DFT results

Formula & Symmetry & Method & Formation energy [eV per atom] \\
\hline
Co$_3$PtSc$_4$ & Pmmm, no. 47 & DFT-r2SCAN & -0.6 \\
CdPtSc & Cmcm, no. 63 & DFT-r2SCAN & -0.9 \\
FeRe$_2$Si & Imm2, no. 44 & DFT-r2SCAN & -0.1 \\
MoN$_4$Sr$_3$ & Pbca, no. 61 & DFT-r2SCAN & -1.1 \\